DFT results

| formula | method | remark | energy change on segregation from the lowest-energy site in bulk Ru (negative if energetically favourable) [eV] |
|---|---|---|---|
| F grain-boundary diffusion in the (11-21)[1-100] symmetric tilt GB of HCP Ru | r2SCAN meta-GGA | this method missed its lab check | -1.14 |